[ωB97X-D3(BJ)] the transition state of the gas-phase protolysis W(CH3O)2Br3 + CH3OH → W(CH3O)3Br2 + HBr, doublet path: distance between the H and Br atoms of the bond being made = 1.44 Å, forming-bond H-Br Mayer BO = 0.91